First-principles data

compound  symmetry  case  method  μ_p (full-matrix-element calculation) [cm²/Vs]
ErCsSe2  R-3m, #166  -  full matrix elements in PBEsol, on HSE06's bands  19
Cd3ZnS4  P-43m  carriers: holes  full matrix elements in PBEsol, on HSE06's bands  30
ScAgO2  P63/mmc, #194  -  full matrix elements in PBEsol, on HSE06's bands  8
HfTlRbSe3  P21/m, #11  -  full matrix elements in PBEsol, on HSE06's bands  32